{"compound": "a Si dangling bond (backed by three O) near the interface of SiO2 on Si(001) under 1.5% biaxial tension", "system": "3.6 Å into the amorphous SiO2 from interface 2, total charge 0, reaction: Si• + H2 → Si-H + H", "method": "r²SCAN+rVV10", "remark": "one path at one site in one model; the same calculation in HSE06 missed its lab check", "E_IS relative to neutral DB + H2(g) [eV]": -0.10, "relative energy of the transition state (zero: separated neutral dangling bond and H2 gas molecule) [eV]": 0.38, "E_FS − E(DB⁰) − E(H2, gas) [eV]": 0.30, "reaction energy ΔE_r with non-interacting reactants and non-interacting products [eV]": 0.43}
{"compound": "unsupported 3-cation-layer (111) slab cleaved from ferroelectric o-Hf0.5Zr0.5O2 (Pca21)", "system": "polar axis c, Hf and Zr in alternate planes, in-plane lattice relaxed, with areas as cut, bare", "method": "r²SCAN+rVV10", "remark": "not checked against measurements", "average cation Bader charge in cation layer 1 (counted from the positive polar surface) [e]": 2.64, "average cation Bader charge in cation layer 2 (counted from the positive polar surface) [e]": 2.67, "average cation Bader charge in cation layer 3 (counted from the positive polar surface) [e]": 2.64}
{"compound": "gas-phase dissociative electron attachment e⁻ + Bi(OMe) → Bi⁻ + OCH3", "method": "ωB97M-V//ωB97X-D3(BJ)", "remark": "not checked against measurements", "thermochemical threshold at 0 K [eV]": 1.02}
{"compound": "gas-phase reaction Al(iPr-amd)(CH3)2 → Al(iPr-amd)(CH3) + CH3", "system": "iPr-amd: N,N'-diisopropylacetamidinate", "method": "r²SCAN-D4//PBE0-D3(BJ)", "remark": "not checked against measurements", "reaction enthalpy at 298 K [kJ/mol]": 330.9}
{"compound": "intermediate species in the vapor-phase ligand exchange of NiCl2 with BH3 producing NiHCl and BH2Cl", "system": "triplet, both the breaking and the forming bonds present", "method": "ωB97M-V//ωB97X-D3(BJ)", "remark": "not checked against measurements", "ΔH(298 K) relative to separated reactants [kJ/mol]": -118.9}
{"compound": "InGaZnO4", "space_group": "P2/m", "system": "v(O)–v(O), cation-ordered cell, pair of O sites: 2 Ga + 2 Zn neighbours, average bond length 1.99 Å, and 2 Ga + 2 Zn neighbours, average bond length 1.99 Å, M = 1 μB at charge +1, M = 0 μB at charge 0, metastable structure in charge state +1", "method": "DD-r²SCAN", "remark": "one charge is never the lowest (negative U); such values missed their lab check", "Franck–Condon energy E_FC in final charge state +1, from the ground-state geometry of initial charge state 0 [eV]": 1.15, "electron–phonon coupling strength (Huang–Rhys factor) in charge state +1, from the geometry of charge state 0": 70, "effective harmonic phonon energy of the q = +1 potential energy curve in the +1/0 configuration coordinate diagram [meV]": 13, "Franck–Condon energy E_FC in final charge state 0, from the ground-state geometry of initial charge state +1 [eV]": 1.11, "electron–phonon coupling strength (Huang–Rhys factor) in charge state 0, from the geometry of charge state +1": 62, "effective harmonic phonon energy of the q = 0 potential energy curve in the +1/0 configuration coordinate diagram [meV]": 15}
{"compound": "bimolecular gas-phase abstraction step SiCl3 + RhCl(CO)2 → SiCl4 + Rh(CO)2", "method": "ωB97X-D3(BJ)", "molar reaction entropy Δ_rS at T = 298 K and p = 1 bar [J/(mol K)]": -30.1, "ΔZPE_rxn [kJ/mol]": -1.2}
{"compound": "H-covered Ru(0001) (θ = 1 ML, fcc sites)", "system": "Xe atom (no bond to the surface) of reacted XeF2 (split into Xe (with no bond to the surface), F (on Ru) and HF (with H from the slab, with no bond to the surface)), coverage 0.99 × 10¹⁴ cm⁻²", "method": "r²SCAN+rVV10", "remark": "other products may be lower", "height above the topmost non-hydrogen atom of the adsorbate-free surface [Å]": 4.1}
{"compound": "gaseous SnH2(thf)", "system": "name: dihydrido(tetrahydrofuran)tin", "method": "ωB97X-D3(BJ)", "Hirshfeld charge on Sn [e]": 0.08, "minimum Hirshfeld atomic charge among terminal H atoms on the central Sn [e]": -0.16, "maximum Hirshfeld charge q of an individual terminal H on the central Sn atom [e]": -0.15, "Hirshfeld charge on the tetrahydrofuran ligand [e]": 0.23}
{"compound": "glassy La2O3", "system": "one H2O molecule, most favorable site in one cell, center to nearest glass atom 2.51 Å before insertion, shortest contact after insertion 1.54 Å for H–O", "method": "rev-vdW-DF2 on r²SCAN+rVV10 geometries", "remark": "not checked against measurements; a learned potential made the glass; for the intact gas, which may also react with the glass", "solution energy E_sol (gas-phase reference, negative = bound) [eV]": -0.83}
{"compound": "AlN(0001) with 0.75 ML OH and 0.25 ML H2O on the top-layer Al sites", "system": "etch step *Al + *OH + HF(g) + NH3(g) → *Al-F + H2O(g) + NH3(g) (HF turning OH into H2O, with NH3 as the proton's relay), 1.00 nm² surface cell", "method": "transition-state theory on HSE06-D3(BJ)//r²SCAN+rVV10", "remark": "not checked against measurements; a barrierless path may exist; a higher saddle may lie on the way; other bonds change too; the polar slab has an unscreened field; the products lie above the transition state; the saddle covers only a later part of the step; the surface is metastable, as it has a lower form", "log10 of the first-order rate constant (s⁻¹) for crossing the barrier from the path's starting structure at 25 °C": 0.9, "log10 of the first-order rate constant (s⁻¹) for crossing the barrier from the path's starting structure at 250 °C": 6.3, "log10 of the first-order rate constant (s⁻¹) for crossing the barrier from the path's starting structure at 600 °C": 9.1}
{"compound": "gas-phase reaction MoOCl4 + Si(NH2)(OSiH3)3 → MoO(NHSi(OSiH3)3)Cl3 + HCl", "system": "second reactant: a molecular model of an amino group on oxide; surface modeled: silicon oxynitride", "method": "ωB97X-D3(BJ)", "remark": "the new group bends back onto the metal, which a surface may not allow", "r_Mo–N (new bond in product 1) [Å]": 1.89, "Mayer bond order of the new Mo-N bond in the first product": 1.23, "Hirshfeld partial charge on the Mo atom of the first product [e]": 0.84}
{"compound": "amorphous SiO2 with 4.1 OH per nm²", "system": "reaction O-[C6H15Si]* + MoCl5 → O-MoCl4* + [C6H15Si]Cl at a full inhibitor layer of (tert-butyl)(dimethylamino)dimethylsilane (bound by SiMe2(tBu)(NMe2) + H* → SiC6H15* + C2H7N; 2.1 per nm²), less one molecule per cell,, 1.45 nm² cell", "method": "r²SCAN+rVV10", "remark": "one patch of a glass that a learned potential made; the slab has a lower form", "reacting Si–Cl bond distance at the saddle point [Å]": 3.25, "reacting Mo–O bond distance at the saddle point [Å]": 2.06, "reacting Si–O bond distance at the saddle point [Å]": 2.50, "reacting Mo–Cl bond distance at the saddle point [Å]": 2.39}
{"compound": "Si(001) 2×1 surface without co-adsorbates", "system": "reaction SiH2* → SiH* + H* (decomposition of an adsorbed fragment; the group's H moves to a surface Si atom that is two bonds from its site) bridging the two atoms of one dimer (Si and Si), 2.36 nm² surface cell", "method": "transition-state theory on RPBE//r²SCAN+rVV10", "remark": "r2SCAN+rVV10 missed its lab check on barriers; the path was followed in a higher electronic state", "log10(k/s⁻¹) at 400 °C": 5.6, "log10(k/s⁻¹) at 600 °C": 7.3, "log10(k/s⁻¹) at 800 °C": 8.4, "log10(k/s⁻¹) at 1000 °C": 9.1}
{"compound": "gaseous HCS", "system": "name: thioformyl radical", "method": "PBE0-D3(BJ)//ωB97X-D3(BJ)", "remark": "not checked against measurements", "ionisation energy (vertical) [eV]": 8.64, "vertical electron affinity (VEA) [eV]": 0.34, "adiabatic electron affinity [eV]": 0.77, "first VDE of the corresponding monoanion [eV]": 1.22}
{"compound": "hydroxyl-covered monoclinic HfO2(-111) with OH densities of 2.3 nm⁻² (terminal) and 2.3 nm⁻² (bridging)", "system": "C atom (bonded to 3 H and N; one of 6 alike) of intact adsorbed SiH(NMe2)3, coverage 0.76 × 10¹⁴ cm⁻²", "method": "HSE06 ΔSCF on r²SCAN+rVV10 geometries", "remark": "not checked against measurements", "C 1s CLS (ref.: C bonded to 3 H and N in SiH(NMe2)3 gas) [eV]": -0.58}
{"compound": "tetragonal P42/nmc phase of ZrO2 in which germanium replaces 12.5% of the cations and fills consecutive cation planes normal to the polar phase's a axis one at a time", "system": "relaxed lattice, Zr28Ge4O64 simulation cell", "method": "PBEsol", "remark": "not checked against measurements", "calculated band gap (counting any defect levels) [eV]": 3.77}
{"compound": "clean (111)-oriented copper surface", "system": "recoil ejection of Cu from the surface, Cu PKA (outermost, 9 Cu–Cu bonds to the surface), E_PKA = 5.187 eV at 0° to the outward normal, 0.66 nm² cell, 0 K, 1 trajectory", "method": "r²SCAN molecular dynamics", "remark": "may be off, as the trajectory didn't conserve energy well", "maximum force opposing ejection of the Cu atom [eV/Å]": 1.86, "vertical rise Δz of Cu at maximum force [Å]": 1.81, "trajectory angle to the surface normal upon detachment of the copper [degrees]": 1, "lateral kinetic energy of the Cu atom as it clears the surface [eV]": 0.00, "slab kinetic energy at the moment of Cu escape [eV]": 0.21, "maximum substrate atom displacement at the moment of Cu escape [Å]": 0.15}
{"compound": "bilayer of α-In2Se3-type In2S3 (fourfold side down) on α-In2Se3-type In2S3 (fourfold side up) midway between AcBbA BcCaB and AcBbA CaAbC stacking", "system": "bottom-up stacking notation, uppercase anions, clamped-ion calculation with symmetric dual-gate doping and 300 K carriers", "method": "r²SCAN+rVV10", "remark": "not checked against measurements", "electronic free energy relative to AcBbA BcCaB stacking with 3×10¹³ holes per cm² [meV per unit cell]": 19.83, "electronic free energy relative to AcBbA BcCaB stacking with 1×10¹³ holes per cm² [meV per unit cell]": 20.16, "electronic free energy relative to AcBbA BcCaB stacking with 0.3×10¹³ holes per cm² [meV per unit cell]": 20.19, "electronic free energy relative to AcBbA BcCaB stacking with no carriers [meV per unit cell]": 20.19, "electronic free energy relative to AcBbA BcCaB stacking with 0.3×10¹³ electrons per cm² [meV per unit cell]": 20.21, "electronic free energy relative to AcBbA BcCaB stacking with 1×10¹³ electrons per cm² [meV per unit cell]": 20.21}
{"compound": "isolated neutral Fe–Kr diatomic system", "system": "different orbitals for different spins, lowest state found", "method": "scalar-relativistic CCSD(T)", "remark": "unlike r2SCAN's", "N↑ − N↓ at 0.4 Å separation": 2}
{"compound": "the transition state for diffusion of N into the Al-terminated θ-CuAl2(001) surface", "system": "the most weakly bound atom of an adsorbed layer of 5.5 N atoms/nm² (4 per cell), with the others left on the surface, between its most stable site up to 2.15 Å deep and that 2.15 to 4.3 Å deep", "method": "rev-vdW-DF2", "N vibrational frequency (lower of two transverse modes, frozen lattice) [1/cm]": 492, "vibrational wavenumber of N in the frozen host (upper of two modes normal to the path) [1/cm]": 700}
{"compound": "gaseous SiFBr2I", "system": "name: dibromofluoroiodosilane", "method": "binary-encounter-Bethe (BEB) theory on Hartree-Fock orbitals with an ωB97M-V threshold", "remark": "not checked against measurements", "100 eV total electron ionisation (EI) cross-section [Å²]": 14.4, "200 eV total electron ionisation (EI) cross-section [Å²]": 11.0, "500 eV total electron ionisation (EI) cross-section [Å²]": 6.30, "1000 eV total electron ionisation (EI) cross-section [Å²]": 3.78}
{"compound": "the aqueous cleavage of the Si-N bond of Si(OPO(OH)2)(OH)2-NHSiH3 (a cluster model of nitride in phosphoric acid) by HF", "system": "3 further explicit waters, etchant at 1 mol/L, associative path", "method": "r²SCAN-D4/SMD//B3LYP-D4", "remark": "this method missed its lab check; the change with temperature is unreliable; ωB97M-V's Si-N barriers are far below those from measured etch rates", "base-10 logarithm of the per-bond Eyring rate in s⁻¹ at 80 °C and an etchant concentration of 1 mol L⁻¹": 8.3}
{"compound": "gaseous Ti(OtBu)3⁻", "system": "singlet, anion of: tris(tert-butoxo)titanium", "method": "ωB97M-V//ωB97X-D3(BJ)", "singlet–triplet splitting ΔE_ST (triplet minus singlet, no ZPE) [eV]": 0.29}
{"compound": "dual cation-doped m-ZrO2 (P21/c) with La on 6.25% and Ge on 3.12% of cation sites and charge-compensating vacancies on 1.56% of O sites", "system": "no applied stress, one SQS realization with cell contents Zr29La2GeO63", "method": "HSE06 on r²SCAN+rVV10 geometries", "remark": "not checked against measurements", "calculated band gap (counting any defect levels) [eV]": 5.23}
{"compound": "3C-SiC", "system": "Cd(Si) defect, defect conc. 1E20/cm3, q = +1, 3 unpaired e⁻, excl. free-carrier scattering", "method": "PBEsol (partly with r²SCAN force constants) + T-matrix and Boltzmann transport", "remark": "the same calculation in r2SCAN missed its lab check on dopants that give free carriers; the defect's scattering is probably a little low; leaves out scattering by the defect's spin or reorientation; may not be converged in the phonon mesh; from a small supercell, whose images affect the defect strongly; sensitive to a small gap between the defect's levels", "reduction in lattice thermal conductivity at room temperature [%]": 63, "defect contribution to the thermal resistivity at room temperature [m K/kW]": 3.6}
{"compound": "dissociative ionization of gaseous CF2ClBr into CF2Cl + Br⁺ + 2 e⁻ by electron impact", "method": "CCSD(T)//ωB97X-D3(BJ)", "thermochemical threshold at 0 K [eV]": 14.42}
{"compound": "MFM capacitor at V = 0 (film: Pca21 Hf0.5Zr0.5O2 (001), both electrodes: Mo (110))", "system": "thickness: 8 cation planes, alloy: ordered, electrodes: bcc Mo strained to the film, model: abrupt, single-domain, P reference: cubic fluorite, top interface: 1/2 added N per outermost cation", "method": "PBEsol with a finer k-mesh on r²SCAN+rVV10 geometries", "remark": "not checked against measurements", "E_up − E_down per unit area [J/m2]": -0.17}
{"compound": "the aqueous equilibrium [Ge(C6H5O7)(OH)2(H2O)]⁻ ⇌ [Ge(C6H4O7)(OH)2(H2O)]²⁻ + H⁺", "system": "ligand, in any protonation state: citrate", "method": "ωB97M-V/SMD//B3LYP-D4 with 12 explicit outer waters", "remark": "this method missed its lab check; the method's mean absolute error on like measurements is 1.6 log units", "acid ionization constant (pK_a) at 25 °C": 6.3, "standard reaction Gibbs energy at 25 °C [kJ/mol]": 35.8}
{"compound": "amorphous ternary oxide containing indium and gallium in a mole ratio of 2 to 1", "system": "Ga atom (bonded to 4 O at 1.83 to 1.90 Å), no defects, quench #1", "method": "LAK on r²SCAN geometries", "remark": "such values missed their lab check; a learned potential made the glass", "nuclear quadrupole coupling constant C_Q of ⁷¹Ga [MHz]": -15.8}
{"compound": "gas-phase dissociative ionization e⁻ + SiF3(OiPr) → SiF2(OiPr) + F⁺ + 2 e⁻", "method": "r²SCAN-D4//ωB97X-D3(BJ)", "remark": "not checked against measurements", "thermochemical threshold at 0 K [eV]": 24.39}
{"compound": "isolated neutral Nb–Os diatomic system", "system": "lowest state found, impact parameter b = 0, vs. E_cm", "method": "scalar-relativistic CCSD(T)", "remark": "not checked against measurements; lacks spin-orbit coupling, which matters here; less sure, as one determinant describes the pair poorly", "internuclear separation at closest approach for E = 1 eV [Å]": 1.626}